Calculated properties

Formula & Case & Method & Backward pull on the Pt atom 21.64 fs into the trajectory [eV/Å] & Backward pull on the Pt atom 39.55 fs into the trajectory [eV/Å] & Backward pull on the Pt atom 63.12 fs into the trajectory [eV/Å] & Backward pull on the Pt atom 85.58 fs into the trajectory [eV/Å] & Backward pull on the Pt atom 118.26 fs into the trajectory [eV/Å] & Backward pull on the Pt atom 160.26 fs into the trajectory [eV/Å] \\
\hline
clean (100)-oriented platinum surface & recoil ejection of Pt from the surface, kick along the outward normal to the Pt atom, which has 8 Pt-Pt bonds to the surface and is outermost, 1.23 nm² cell at 0 K, one trajectory after a recoil of 7.418 eV & r2SCAN molecular dynamics & 1.82 & 2.18 & 2.63 & 2.64 & 2.26 & 1.39 \\